Calculated properties

Compound; Symmetry; Case; Theory; Remark; Result; lab value
NiBr2Cl2; P-3m1, #164; -; r²SCAN+rVV10; -; formation energy from the elements -0.6 eV per atom; -
AgDySe2; P2_12_12_1, #19; -; DFT-r2SCAN; 4f moments left out; net magnetization 0.0 μB/atom; -
Tb3MgRu2; P4/mmm; -; DFT-r2SCAN; 4f levels left out; computed band-gap energy 0.0 eV; -
LiBa2NpO6; Fm-3m; -; DFT-r2SCAN; -; optical dielectric constant calculated with r2SCAN 4.10; -
lithium hexafluorophosphate (LiPF6); R-3, #148; -; G0W0@r²SCAN, before the exciton; -; computed G0W0 band gap without excitonic effects 14.25 eV; -
Cu2NaCsSe2; P-3m1, #164; -; DFT-r2SCAN; -; formation energy from the elements -0.8 eV per atom; -
MgHfS2; P63/mmc; -; DFT-HSE06; -; computed band-gap energy 0.4 eV; -
Cr2CsOS2; Pmma, #51; -; r²SCAN+rVV10; -; cell volume per atom 19 Å³/atom; -
yttrium manganite (YMnO3); R3, #146; -; r²SCAN+U; -; "largest atomic magnetic moment 3.82 μ_B; net magnetization 0.81 T; lowest energy among non-FM spin configurations, referenced to FM 54 meV per magnetic atom"; "YMnO3 (hexagonal P6_3cm, P63cm): ordered moment = 3 μB (for Mn, approximate value, below Neel temperature, neutron diffraction); YMnO3 (hexagonal, P63cm): saturation moment per atom = 0.04 μB (in a saturating field, average per Mn over oxygen-deficient strained film on Al2O3 with coexisting ferromagnetic and antiferromagnetic regions, SQUID magnetometry)"
SrTh2O6; P6_3/mmc, #194; -; DFT-r2SCAN; without LO-TO splitting; maximum zone-center phonon frequency (no LO-TO splitting) 877 cm^-1; -
MgCrAs; P4/nmm; -; r²SCAN+rVV10; -; formation energy from the elements -0.5 eV per atom; -
Mn9Ba3Sb2As6; Imm2, #44; -; r²SCAN+rVV10; -; cell volume per atom 23 Å³/atom; -
BiPrTe; P4/nmm, #129; -; DFT-r2SCAN; -; formation energy from the elements -1.3 eV per atom; -
actinium oxyiodide (AcOI); P4/nmm, #129; -; G0W0 with spin-orbit coupling; -; computed band-gap energy 5.4 eV; -
VBeFr2F6; Pmc2_1, #26; -; r²SCAN+U; -; "largest atomic magnetic moment 2.17 μ_B; net magnetization 0.00 T; lowest energy among non-FM spin configurations, referenced to FM -221 meV per magnetic atom"; -
Lu2Ag2Tl; P4/mbm; -; DFT-r2SCAN; -; "ρ 11.25 g/cc; formation energy with respect to competing phases 31 meV per atom; E_coh 3.58 eV per atom; total density of states (TDOS) at EF 0.59 per eV per atom"; -
Bi3Cd4K; R-3m, #166; without spin polarization; DFT-r2SCAN; -; bulk modulus B0 26 GPa; -
RuPtBe2; Fm-3m; -; DFT-r2SCAN; -; bulk modulus B0 235 GPa; -
P4OS3; R3m, #160; -; r²SCAN+D4; -; "ρ 2.18 g/cc; formation energy with respect to competing phases 81 meV per atom"; -
Cd4TlAsSe4; Imm2, #44; -; DFT-HSE06; -; computed band-gap energy 0.8 eV; -
RuSm; Pnma, #62; -; DFT-PBE; 4f moments left out; net magnetization 0.0 μB/atom; -
lithium tetrahydroberyllate (Li2BeH4); Fd-3m, #227; -; DFT-r2SCAN; -; net magnetization 0.0 μB/atom; -
CdTl2F4; I4/mmm, #139; -; HSEsol; -; net magnetization 0.0 μB/atom; -
AuTbAs2; Cmce, #64; -; DFT-r2SCAN; 4f moments left out; net magnetization 0.0 μB/atom; -